Relaxed structures from a DFT study of a Ge vacancy near the interface of SiO2 on Ge(001)

They can include metastable forms and reference structures, such as a clean host or a free molecule. Learned potentials proposed many of the starting structures, and made any amorphous part.

A periodic cell (Ge191H8O142Si60, charge +1, net moment 1 μB), relaxed in HSE06:
401
Lattice="11.3532 11.3532 0 -11.3532 11.3532 0 -0.0758 -0.4005 28.642" pbc="T T T"
O -0.006 5.698 0.38
O -5.702 11.201 0.381
O 5.648 11.211 0.388
O -0.002 17.045 0.376
Ge -1.509 10.111 0.616
Ge 9.845 10.112 0.628
Ge -4.417 6.875 0.796
Ge -4.406 18.22 0.801
Ge -1.062 4.378 0.888
Ge -1.063 15.729 0.879
Ge 3.668 3.687 1.044
Ge -6.837 10.036 1.047
Ge -4.655 12.461 1.037
Ge 6.711 12.458 1.043
Ge 1.156 6.787 1.139
Ge 4.524 10.038 1.058
Ge -9.339 13.197 1.094
Ge 2.024 13.196 1.113
Ge 3.674 15.04 1.052
Ge 1.155 18.139 1.135
Ge -0.168 8.577 2.148
Ge -0.171 19.927 2.148
Ge -2.9 5.481 2.155
Ge -2.899 16.825 2.16
Ge 0.071 2.731 2.299
Ge -5.697 8.327 2.326
Ge 5.67 8.329 2.33
Ge -2.898 11.265 2.26
Ge 8.46 11.263 2.273
Ge 0.071 14.085 2.302
Ge 2.736 5.464 2.425
Ge -8.492 11.288 2.366
Ge 2.876 11.289 2.391
Ge -5.877 14.078 2.369
Ge 5.487 14.08 2.371
Ge 2.735 16.819 2.424
Ge -1.521 7.027 3.584
Ge 1.34 9.835 3.65
Ge -1.523 18.383 3.584
Ge 1.337 21.191 3.64
Ge 4.204 6.939 3.719
Ge -4.244 9.771 3.71
Ge 7.118 9.771 3.723
Ge -1.448 12.676 3.652
Ge 9.911 12.676 3.656
Ge -4.312 15.468 3.655
Ge 7.049 15.471 3.658
Ge 4.199 18.292 3.723
Ge 1.339 4.117 3.876
Ge -7.123 12.621 3.876
Ge 4.257 12.629 3.896
Ge 1.34 15.477 3.879
Ge -0.114 5.622 5.114
Ge -2.861 8.365 5.139
Ge 2.762 8.396 5.089
Ge -0.043 11.252 5.104
Ge -2.881 14.074 5.092
Ge 8.478 14.069 5.099
Ge -5.698 16.894 5.119
Ge 5.649 16.887 5.119
Ge -0.116 16.983 5.115
Ge 2.751 19.752 5.082
Ge -0.04 22.601 5.105
Ge -5.668 11.181 5.171
Ge 5.711 11.182 5.2
Ge -8.563 14.051 5.24
Ge 2.791 14.054 5.244
Ge -2.854 19.72 5.151
Ge -1.494 4.164 6.533
Ge -4.298 6.953 6.54
Ge 1.351 6.986 6.544
Ge -7.164 9.787 6.528
Ge -1.444 9.802 6.535
Ge 4.202 9.787 6.538
Ge -4.268 12.642 6.549
Ge -1.5 15.53 6.525
Ge -4.299 18.318 6.546
Ge 1.35 18.353 6.549
Ge -1.432 21.163 6.545
Ge 1.352 1.278 6.587
Ge 1.352 12.633 6.588
Ge 7.131 12.635 6.59
Ge -7.115 15.493 6.573
Ge 4.249 15.488 6.588
Ge -5.746 8.364 7.937
Ge -0.069 14.1 7.938
Ge -0.058 2.737 7.958
Ge -2.901 5.546 7.986
Ge 2.799 5.562 7.965
Ge -0.042 8.403 7.991
Ge 5.63 8.378 7.952
Ge -8.565 11.211 7.972
Ge -2.86 11.226 7.959
Ge 2.787 11.207 7.97
Ge 8.55 11.215 8.027
Ge 5.661 14.044 7.989
Ge -5.694 14.068 7.975
Ge -2.893 16.917 7.984
Ge 2.779 16.913 7.962
Ge -0.04 19.765 8.008
Ge -4.313 9.771 9.336
Ge 1.369 4.129 9.382
Ge -1.475 6.962 9.397
Ge 4.215 6.982 9.379
Ge -9.972 9.836 9.431
Ge 1.37 9.821 9.411
Ge 7.055 9.792 9.376
Ge -7.15 12.648 9.368
Ge 4.222 12.612 9.385
Ge -1.462 12.671 9.355
Ge -4.296 15.499 9.401
Ge 1.375 15.476 9.382
Ge 7.071 15.463 9.413
Ge -1.468 18.33 9.415
Ge 4.238 18.304 9.386
Ge -1.366 1.307 9.451
Ge 2.819 2.718 10.821
Ge -0.036 5.546 10.812
Ge 5.644 5.584 10.8
Ge -2.919 8.394 10.803
Ge 2.806 8.401 10.794
Ge 8.472 8.416 10.835
Ge -5.711 11.238 10.771
Ge 5.632 11.183 10.812
Ge -0.061 11.277 10.791
Ge 2.796 14.03 10.794
Ge 8.492 14.027 10.82
Ge -2.875 14.06 10.785
Ge -0.033 16.896 10.809
Ge 5.621 16.87 10.822
Ge 2.78 19.734 10.802
Ge -11.255 11.289 10.963
Ge -1.424 4.072 12.211
Ge 4.239 4.147 12.186
Ge -4.338 6.968 12.225
Ge 1.382 7.003 12.186
Ge -7.031 9.711 12.154
Ge -1.532 9.885 12.169
Ge 9.886 9.889 12.232
Ge -4.311 12.649 12.182
Ge 1.378 12.636 12.248
Ge 7.072 12.584 12.208
Ge -1.439 15.436 12.206
Ge 4.221 15.422 12.222
Ge 1.399 18.317 12.217
Ge 7.033 6.994 12.253
Ge 4.205 9.786 12.26
Ge -9.735 12.689 12.499
Ge -0.07 8.494 13.502
Ge 0.005 19.843 13.547
Ge -2.892 5.491 13.58
Ge 2.789 5.546 13.576
Ge -5.832 13.933 13.587
Ge 5.656 13.964 13.614
Ge -2.913 16.825 13.561
Ge 2.816 16.861 13.606
Ge 5.58 8.368 13.725
Ge 2.757 11.183 13.685
Ge 8.431 11.223 13.735
Ge -2.953 11.251 13.663
Ge -0.039 14.033 13.685
Ge -0.044 2.695 13.772
Ge -5.782 8.365 13.766
Ge -7.63 12.45 14.636
Ge -1.464 7.013 14.822
Ge -1.42 18.312 14.809
Ge -4.258 4.028 14.989
Ge -4.331 15.352 14.956
Ge 1.293 4.288 15.066
Ge 4.118 6.935 15.111
Ge 1.334 9.755 15.105
Ge -4.404 9.86 15.124
Ge -1.479 12.612 15.098
Ge 4.188 12.604 15.06
Ge 1.342 15.539 15.07
Ge 4.126 18.267 15.146
Ge -1.493 1.266 15.198
Ge -9.922 9.744 15.187
Ge 6.985 9.778 15.161
Ge 2.975 2.953 16.212
Ge 0.341 6.232 16.242
Ge 0.356 17.481 16.226
Ge -2.714 8.495 16.279
Ge 3.043 14.333 16.327
Ge -5.895 16.606 16.311
Ge 5.509 16.612 16.333
Ge -2.647 19.789 16.266
Ge 2.235 7.872 16.366
Ge -6.11 11.214 16.382
Ge -2.622 14.329 16.359
Ge 2.221 19.145 16.423
Ge -2.558 3.063 16.462
Ge -0.354 10.904 16.494
H -1.475 4.135 16.608
Ge 11.022 10.892 16.55
Ge 5.55 11.235 16.556
H -1.604 15.426 16.684
O -1.462 9.581 16.829
O -7.09 15.383 16.766
O -1.425 20.901 16.847
O 4.241 15.512 16.872
O -5.354 12.589 17.197
O 6.649 12.342 17.378
O -6.829 10.302 17.74
O -3.101 18.934 17.726
O 2.383 2.343 17.775
O -4.835 5.611 17.758
O -0.527 6.054 17.783
O -3.179 7.701 17.765
H 2.533 8.22 17.823
O -4.972 17.041 17.768
O -0.529 17.346 17.763
O 4.61 10.449 17.853
O -3.116 13.707 17.936
O 2.423 13.683 17.857
H 2.548 19.386 17.894
O -3.023 2.748 18.143
O -5.788 7.92 18.111
O 5.717 8.123 18.128
O -0.076 -0.022 18.246
O -0.055 11.325 18.187
Si 6.911 7.066 18.44
Si -4.466 7.028 18.453
Si -4.57 13.255 18.459
Si 7.024 13.289 18.638
O 1.264 4.538 18.726
O 1.173 15.791 18.792
Si -6.235 9.28 18.857
Si 5.171 9.394 18.955
O 5.818 14.273 19.016
O -5.369 14.521 19.011
Si 2.211 3.284 19.08
Si 0.137 5.596 19.184
Si 2.202 14.614 19.158
Si 0.079 16.899 19.189
O -2.425 10.698 19.31
O 8.939 10.571 19.361
Si -0.821 10.77 19.51
O 3.581 3.932 19.589
O -4.892 9.8 19.563
Si 10.54 10.719 19.558
O 3.544 15.355 19.621
O -4.426 12.302 19.739
O 6.393 10.009 19.785
O 0.782 6.904 19.886
O -0.355 9.276 19.913
O 0.757 18.186 19.898
O -0.303 20.582 19.896
O -4.114 6.966 20.047
O -7.319 8.898 19.972
O 4.045 8.881 19.971
O 7.295 12.454 19.983
O -4.09 18.356 20.037
O -0.946 4.892 20.129
Si -3.819 10.861 20.092
Si -6.284 15.171 20.139
O -1.062 16.247 20.106
Si 7.634 10.904 20.24
Si 5.019 15.064 20.151
O 1.617 2.425 20.312
O 1.688 13.731 20.407
O 5.518 5.304 20.508
O 5.616 16.498 20.494
O -0.481 11.781 20.717
O -0.51 0.352 20.798
Si 0.47 8.219 20.777
Si 0.475 19.513 20.78
O -1.79 2.621 21.227
Si -4.469 5.84 21.165
O -1.89 13.967 21.2
Si -4.51 17.264 21.168
Si -1.765 4.232 21.345
O -3.266 4.785 21.296
O 1.839 8.923 21.28
Si -1.864 15.581 21.329
O -3.367 16.137 21.298
O 1.843 20.206 21.297
Si -7.968 8.392 21.354
Si 3.372 8.425 21.359
O 3.327 6.807 21.507
O -6.246 14.379 21.548
O 3.367 18.121 21.482
O 4.968 14.275 21.561
O -3.627 10.691 21.677
O 1.687 4.554 21.815
O 7.886 10.649 21.804
Si -0.9 1.447 21.909
Si 1.629 2.909 21.862
Si -0.956 12.807 21.856
Si 1.593 14.254 21.94
O 1.665 15.898 21.851
O -0.293 7.707 22.116
O -0.308 19.032 22.117
Si 2.649 5.702 22.484
Si 2.659 17.046 22.478
O 0.386 2.172 22.553
O -7.186 9.087 22.586
O 4.162 9.116 22.59
O 0.292 13.55 22.556
O -1.04 4.607 22.746
O -4.873 6.356 22.655
O 6.481 6.44 22.664
O -8.459 13.787 22.726
O -1.108 15.949 22.715
O 2.804 13.8 22.893
Si -7.105 14.646 22.894
Si 4.196 14.617 22.945
O -1.736 11.968 22.994
Si -3.24 11.404 23.074
O 9.68 12.046 23.113
O 3.853 4.847 23.162
Si 8.195 11.432 23.183
O 3.855 16.19 23.166
O -4.204 12.663 23.367
O 7.178 12.667 23.392
O 1.732 6.558 23.503
O 1.759 17.938 23.483
Si 0.351 7.414 23.579
O -6.509 11.498 23.561
O 4.857 11.52 23.56
Si 0.354 18.753 23.574
Si -7.023 10.01 23.905
Si 4.345 10.032 23.91
O -6.266 14.085 24.13
O 5.106 14.092 24.146
Si -1.446 5.159 24.202
O -3.034 5.338 24.157
Si -4.309 6.297 24.181
Si -5.572 12.635 24.215
Si 5.802 12.643 24.226
Si -1.465 16.5 24.185
O -3.046 16.724 24.157
Si -4.305 17.704 24.189
O 0.631 8.844 24.261
O -3.442 10.331 24.257
O 0.603 20.185 24.263
O 7.972 10.389 24.39
O -0.673 17.878 24.449
O -0.7 6.567 24.455
O -3.852 7.785 24.562
O 7.533 7.829 24.576
O -8.469 10.188 24.583
O 2.906 10.206 24.605
O -5.89 9.381 24.889
O 5.488 9.409 24.885
Si -4.287 9.238 25.086
Si 7.084 9.267 25.134
Si -9.73 9.505 25.302
Si 1.642 9.514 25.311
O -1.126 4.156 25.432
O -5.235 5.705 25.395
O -1.149 15.483 25.404
O -5.234 17.109 25.399
O -5.268 12.376 25.788
O 6.1 12.373 25.799
O -3.063 13.798 26.071
O 8.304 13.806 26.074
O -10.552 10.583 26.195
O 0.814 10.587 26.205
O 2.22 19.69 26.248
O 2.233 8.342 26.255
Si -2.15 3.697 26.599
H -1.745 7.884 26.624
O -3.83 9.334 26.647
Si -2.161 15.042 26.588
H -1.741 19.273 26.619
O 7.486 9.31 26.711
Si -4.49 13.42 26.75
Si -4.821 4.972 26.799
Si 6.885 13.409 26.763
O -5.352 14.807 26.833
Si -4.823 16.342 26.788
O -3.192 4.917 26.95
O 6.014 14.788 26.868
O -3.195 16.268 26.936
Si -2.721 8.528 27.525
Si 8.636 8.521 27.549
Si 2.456 8.36 27.845
Si -10.532 10.866 27.791
Si 0.831 10.866 27.802
Si 2.45 19.713 27.836
O -1.416 14.599 27.943
O -1.414 3.245 27.954
O -5.413 5.745 28.102
O 5.947 5.75 28.102
O -9.675 12.205 28.07
O 1.693 12.2 28.089
O -7.4 8.793 28.213
O 3.957 8.793 28.227
O -4.172 12.832 28.203
O 7.217 12.808 28.207
H 3.946 3.644 28.25
H 3.946 14.99 28.256
O 2.068 6.92 28.419
O 2.066 18.274 28.417
O -9.874 9.521 28.469
O 1.483 9.519 28.479
O 10.759 11.027 28.548
O -3.364 7.502 28.573
O -0.588 11.03 28.552
O -3.311 18.807 28.585

A periodic cell (Ge191H8O142Si60), relaxed in HSE06:
401
Lattice="11.3532 11.3532 0 -11.3532 11.3532 0 -0.0758 -0.4005 28.642" pbc="T T T"
O -0.026 5.697 0.377
O -5.714 11.204 0.375
O 5.626 11.216 0.374
O -0.016 17.039 0.378
Ge -1.511 10.113 0.625
Ge 9.839 10.106 0.632
Ge -4.42 6.867 0.802
Ge -4.425 18.215 0.797
Ge -1.077 4.375 0.887
Ge -1.074 15.723 0.89
Ge 3.653 3.679 1.045
Ge -6.845 10.035 1.046
Ge 4.505 10.039 1.048
Ge -4.665 12.457 1.046
Ge 6.689 12.457 1.045
Ge 1.14 6.785 1.132
Ge -9.354 13.19 1.096
Ge 2.009 13.191 1.108
Ge 3.662 15.031 1.053
Ge 1.144 18.131 1.138
Ge -0.183 19.918 2.149
Ge -2.92 5.463 2.161
Ge -0.182 8.571 2.152
Ge -2.922 16.814 2.154
Ge 0.053 2.726 2.297
Ge -5.705 8.322 2.323
Ge 5.644 8.326 2.318
Ge -2.909 11.257 2.265
Ge 8.44 11.258 2.266
Ge 0.06 14.073 2.3
Ge 2.717 5.46 2.419
Ge -8.506 11.28 2.365
Ge 2.851 11.279 2.381
Ge -5.894 14.07 2.373
Ge 5.467 14.069 2.38
Ge 2.723 16.808 2.426
Ge -1.54 7.02 3.582
Ge -1.545 18.37 3.575
Ge 1.323 21.182 3.64
Ge 4.182 6.938 3.713
Ge -4.255 9.761 3.713
Ge 1.322 9.828 3.655
Ge 7.09 9.764 3.712
Ge -1.457 12.666 3.654
Ge 9.889 12.672 3.653
Ge -4.329 15.461 3.655
Ge 7.029 15.46 3.665
Ge 4.19 18.285 3.719
Ge 1.32 4.113 3.873
Ge -7.14 12.614 3.878
Ge 4.223 12.613 3.891
Ge 1.327 15.459 3.876
Ge -0.136 5.615 5.113
Ge -2.875 8.354 5.144
Ge 2.736 8.384 5.095
Ge -0.064 11.237 5.114
Ge 11.291 11.242 5.097
Ge -2.895 14.062 5.085
Ge 8.457 14.061 5.102
Ge -5.723 16.891 5.109
Ge 5.635 16.882 5.125
Ge -0.138 16.961 5.098
Ge -2.886 19.707 5.132
Ge 2.738 19.74 5.077
Ge -5.685 11.169 5.17
Ge 5.674 11.17 5.188
Ge -8.585 14.044 5.235
Ge 2.773 14.039 5.25
Ge -1.514 4.16 6.535
Ge -4.317 6.952 6.549
Ge -7.182 9.775 6.527
Ge -1.465 9.793 6.548
Ge 4.177 9.773 6.543
Ge -4.275 12.629 6.538
Ge -1.519 15.515 6.521
Ge -4.323 18.306 6.541
Ge 1.328 18.325 6.52
Ge -1.469 21.149 6.516
Ge 1.333 1.266 6.58
Ge 1.327 6.972 6.556
Ge 1.331 12.62 6.595
Ge 7.082 12.63 6.573
Ge -7.135 15.49 6.561
Ge 4.225 15.481 6.588
Ge -0.077 2.726 7.948
Ge -5.762 8.359 7.942
Ge -5.705 14.062 7.941
Ge -0.098 14.081 7.943
Ge -0.078 19.732 7.949
Ge -2.914 5.545 7.994
Ge 2.772 5.537 7.971
Ge -0.062 8.389 8.008
Ge 5.597 8.354 7.953
Ge -8.588 11.197 7.966
Ge -2.897 11.204 7.97
Ge 2.767 11.195 7.981
Ge 8.489 11.198 7.981
Ge 5.644 14.05 7.999
Ge -2.923 16.895 7.979
Ge 2.76 16.905 7.955
Ge -7.133 12.641 9.328
Ge -1.447 1.293 9.381
Ge 1.36 4.091 9.4
Ge 4.195 6.949 9.388
Ge -1.5 6.958 9.426
Ge -4.373 9.793 9.365
Ge 1.36 9.802 9.428
Ge 7.017 9.783 9.363
Ge -1.491 12.649 9.361
Ge 4.2 12.617 9.389
Ge -4.318 15.471 9.397
Ge 1.349 15.465 9.372
Ge 7.051 15.481 9.432
Ge -1.494 18.315 9.389
Ge 4.187 18.314 9.376
Ge 1.327 21.129 9.363
Ge 0.001 -0.099 10.812
Ge -2.854 2.686 10.814
Ge -0.032 5.535 10.82
Ge 5.6 5.52 10.81
Ge -8.564 8.42 10.772
Ge -2.961 8.405 10.809
Ge 2.809 8.382 10.812
Ge 8.425 8.387 10.808
Ge -5.804 11.206 10.799
Ge 5.616 11.192 10.812
Ge -0.086 11.253 10.798
Ge -8.539 13.995 10.809
Ge -2.925 14.013 10.796
Ge 2.766 14.03 10.803
Ge -0.071 16.876 10.794
Ge 5.591 16.904 10.82
Ge 1.408 18.305 12.143
Ge -1.378 4.036 12.234
Ge 1.402 6.974 12.212
Ge 7.001 6.963 12.231
Ge -1.56 9.877 12.189
Ge 9.837 9.884 12.169
Ge -7.509 10.105 12.231
Ge -4.372 12.613 12.206
Ge 7.063 12.61 12.196
Ge -7.121 15.411 12.225
Ge -1.475 15.404 12.19
Ge 4.197 15.439 12.214
Ge -4.447 7.062 12.25
Ge 4.21 9.79 12.271
Ge -9.667 12.342 12.289
Ge 1.354 12.616 12.251
Ge -0.101 19.736 13.437
Ge -2.914 5.53 13.534
Ge -0.071 8.477 13.491
Ge -2.97 16.775 13.544
Ge 2.829 5.514 13.598
Ge 5.642 13.988 13.61
Ge 2.769 16.866 13.597
Ge 0.165 2.588 13.697
Ge 5.613 8.377 13.725
Ge -5.987 8.587 13.678
Ge -3.01 11.213 13.692
Ge 2.743 11.171 13.697
Ge 8.436 11.237 13.705
Ge -5.829 13.89 13.693
Ge -0.098 13.986 13.681
Ge -1.445 6.984 14.813
Ge -1.444 18.205 14.777
Ge -7.526 12.464 14.892
Ge -4.316 4.12 14.968
Ge -4.33 15.338 14.988
Ge 1.318 15.477 15.028
Ge -1.523 1.404 15.093
Ge 1.438 4.18 15.126
Ge 4.171 6.943 15.11
Ge 1.319 9.731 15.113
Ge -1.539 12.584 15.127
Ge 4.202 12.595 15.055
Ge 4.057 18.362 15.077
Ge 7.044 9.794 15.167
Ge -4.486 9.85 15.166
Ge 0.856 20.775 15.465
Ge 0.375 6.149 16.188
Ge -2.732 8.467 16.224
Ge 0.322 17.366 16.226
Ge -2.537 19.79 16.222
Ge 2.242 7.831 16.337
Ge 3.044 14.331 16.3
Ge 5.428 16.705 16.308
Ge -2.598 3.169 16.412
Ge -8.12 14.36 16.351
Ge -2.584 14.375 16.393
Ge -5.791 16.691 16.364
Ge -0.384 10.884 16.496
Ge -5.967 11.372 16.513
H -1.491 15.443 16.505
Ge 2.164 19.013 16.502
O -1.018 20.806 16.466
H -1.515 4.233 16.58
Ge 5.573 11.228 16.558
Ge 11.001 11.191 16.578
O -1.525 9.589 16.815
O 4.183 15.572 16.839
O 4.293 4.29 17.012
O 6.685 12.314 17.396
O -4.844 12.444 17.372
O -3.142 7.619 17.709
O -4.688 17.169 17.696
O -4.987 5.707 17.776
O -0.464 6.033 17.762
H 2.525 8.166 17.801
O -6.796 10.475 17.84
O 2.444 13.694 17.845
O -0.568 17.296 17.771
O -2.923 19.187 17.824
O 2.519 2.381 17.87
O 4.632 10.437 17.856
H 2.487 19.293 17.965
O -2.994 2.764 18.095
O -5.685 8.13 18.111
O -2.96 14.025 18.093
O 5.85 8.178 18.169
O -0.087 11.316 18.195
O -0.175 0.049 18.302
Si -4.473 7.097 18.433
Si 7.095 7.177 18.459
Si -4.323 13.33 18.613
Si 7.067 13.303 18.618
O 1.366 4.583 18.744
O 1.25 15.849 18.762
Si -6.209 9.426 18.918
Si 5.202 9.41 18.978
O 5.853 14.283 18.989
O -5.39 14.448 19.041
Si 2.268 3.316 19.149
Si 2.233 14.633 19.138
Si 0.198 5.605 19.166
Si 0.106 16.898 19.182
O 8.92 10.535 19.381
O -2.416 10.597 19.36
Si -0.815 10.748 19.53
Si 10.508 10.736 19.623
O 3.583 15.329 19.645
O -4.962 10.012 19.732
O 3.605 3.916 19.795
O 0.825 6.911 19.884
O -0.293 9.274 19.922
O 6.348 10.094 19.865
O -4.1 12.465 19.95
O 0.755 18.216 19.865
O -0.283 20.611 19.904
O -4.127 7.023 20.031
O 4.076 8.834 19.963
O -7.311 8.91 19.969
O 7.371 12.502 19.98
O -0.875 4.881 20.117
Si 5.072 15.065 20.144
O -0.972 16.213 20.142
O -3.949 18.41 20.063
Si -3.742 10.921 20.209
Si -6.21 15.188 20.187
O 1.56 2.468 20.333
Si 7.634 10.944 20.27
O 1.661 13.76 20.369
O -5.721 16.696 20.41
O 5.662 16.501 20.485
O -0.503 11.761 20.75
Si 0.513 8.211 20.787
Si 0.49 19.522 20.778
O -0.544 0.35 20.869
Si -4.436 5.877 21.142
Si -4.427 17.289 21.144
O -1.754 2.652 21.266
Si -1.715 4.268 21.337
O -3.205 4.851 21.259
Si -7.95 8.402 21.349
O 1.882 8.907 21.304
O -1.851 13.969 21.254
O -3.296 16.157 21.297
O 1.856 20.21 21.298
Si 3.412 8.404 21.366
Si -1.803 15.578 21.358
O 3.369 6.788 21.537
O 3.383 18.129 21.464
O 5.056 14.281 21.559
O -6.083 14.486 21.64
O -3.521 10.665 21.78
O 7.926 10.701 21.828
O 1.686 15.908 21.839
Si 1.652 2.924 21.885
O 1.69 4.567 21.888
Si -0.924 12.802 21.898
Si 1.617 14.262 21.91
Si -0.882 1.479 21.97
O -0.262 7.692 22.117
O -0.288 19.024 22.113
Si 2.672 5.708 22.531
Si 2.684 17.051 22.462
O 0.43 2.167 22.605
O -4.844 6.379 22.636
O 6.515 6.433 22.641
O -7.176 9.084 22.593
O 4.206 9.116 22.584
O 0.347 13.538 22.561
O -1.004 4.641 22.746
O -8.38 13.792 22.654
O -1.056 15.954 22.746
O 2.855 13.799 22.82
Si 4.238 14.623 22.916
Si -7.051 14.669 22.923
O -1.683 12.004 23.082
O 3.886 16.194 23.137
O 3.867 4.853 23.222
Si -3.18 11.418 23.166
Si 8.209 11.466 23.222
O 9.689 12.097 23.181
O -4.176 12.662 23.419
O 7.18 12.689 23.42
O 1.765 6.591 23.537
O 1.789 17.94 23.474
Si 0.368 7.424 23.589
O -6.482 11.492 23.568
O 4.866 11.525 23.564
Si 0.384 18.756 23.57
Si -6.999 10.005 23.913
Si 4.357 10.034 23.908
O -3.014 5.351 24.141
Si -1.428 5.172 24.204
Si -4.284 6.317 24.164
Si -5.558 12.627 24.246
Si 5.796 12.652 24.242
O -6.27 14.067 24.178
O 5.1 14.099 24.151
Si -1.432 16.512 24.206
O -3.01 16.75 24.155
Si -4.283 17.71 24.173
O 0.636 20.196 24.24
O 0.622 8.866 24.253
O -3.391 10.361 24.363
O 7.977 10.405 24.41
O -0.678 6.575 24.472
O -3.816 7.803 24.542
O -0.634 17.889 24.465
O 7.534 7.843 24.557
O -8.44 10.187 24.602
O 2.91 10.202 24.587
O -5.862 9.375 24.89
O 5.493 9.419 24.896
Si -4.263 9.235 25.118
Si 7.088 9.272 25.14
Si -9.713 9.505 25.302
Si 1.641 9.527 25.301
O -1.124 4.152 25.424
O -5.217 5.729 25.373
O -1.137 15.492 25.425
O -5.214 17.103 25.375
O -5.265 12.364 25.821
O 6.084 12.385 25.816
O -3.062 13.8 26.078
O 8.295 13.81 26.075
O 2.222 8.348 26.243
O -10.545 10.581 26.188
O 0.818 10.605 26.192
O 2.216 19.68 26.247
Si -2.151 3.7 26.593
H -1.735 7.877 26.637
Si -2.159 15.043 26.598
H -1.748 19.257 26.626
O -3.851 9.277 26.691
O 7.486 9.299 26.716
Si -4.815 4.995 26.781
Si -4.486 13.422 26.767
Si 6.875 13.427 26.771
O -5.347 14.811 26.833
Si -4.819 16.346 26.776
O -3.186 4.928 26.931
O 6.012 14.813 26.853
O -3.192 16.272 26.934
Si -2.708 8.504 27.554
Si 8.635 8.512 27.56
Si 2.438 8.36 27.834
Si -10.54 10.86 27.787
Si 0.819 10.872 27.792
Si 2.441 19.705 27.838
O -1.42 3.245 27.948
O -1.423 14.592 27.952
O -5.406 5.777 28.076
O 5.939 5.766 28.076
O -9.685 12.199 28.068
O 1.681 12.204 28.08
O -7.411 8.79 28.211
O 3.939 8.793 28.215
O -4.168 12.845 28.223
O 7.196 12.834 28.219
H 3.932 3.633 28.25
H 3.941 14.981 28.257
O 2.044 6.92 28.404
O 2.055 18.267 28.416
O -9.887 9.514 28.463
O 1.464 9.52 28.464
O -0.603 11.031 28.535
O 10.746 11.019 28.533
O -3.313 7.464 28.612
O -3.317 18.802 28.597
